First-principles data

With DFT (PBEsol), we obtain for In on the Ga site (site 1 of 4) in La₂AgGa₁₀ (C2/m, No. 12) (1 in 40) a near-Fermi-level density of states (DOS, window half-width ≈ 0.4 eV) of 0.308 states/eV per atom. With DFT (r2SCAN), we obtain for K₂CuO₂(100) (I4/mmm, No. 139) (7.7 Å film) a spin polarization near the Fermi level of -99.85 % and a maximum local spin moment of 0.540 μ_B. Calculations on the neutral Te vacancy (site 7 of 7) in W₄STe₇ (P3m1, No. 156) (36-atom cell) with r2SCAN+rVV10 yield a mean outward displacement of first-shell atoms from the defect site of -0.237 Å and a largest displacement of a host atom of 0.271 Å. With PBE0, we obtain for Zr₄Pt₄SnGeSi₂ (Pm, No. 6) an arithmetic mean of the Voigt and Reuss shear moduli of 74.56 GPa, an E_VRH of 194.1 GPa, a maximum zone-centre vibrational frequency of the computational cell of 310.3 cm⁻¹, a Poisson's ratio (Hill) of 0.302, a polycrystalline longitudinal sound velocity of 5.168 km s⁻¹ and a polycrystalline transverse sound velocity of 2.755 km s⁻¹.